Simulation summary

Q: What does r2SCAN+rVV10 give for a single Ru adatom on Mo(110) with 0.25 ML Sb substituted into the top layer (remark: the adatom is partly embedded, or the surface buckles under it; the added element's arrangement is assumed)?
A: The adatom–Mo bond length (shortest) at the most stable site is 2.35 Å, the height above the topmost atom of the clean surface at the most stable adsorption site is 1.07 Å, the Bader charge at the preferred adsorption site is -0.59 e and the adatom local spin magnetic moment, magnitude, by Hirshfeld analysis at the energetically most favorable site is 0.00 μB.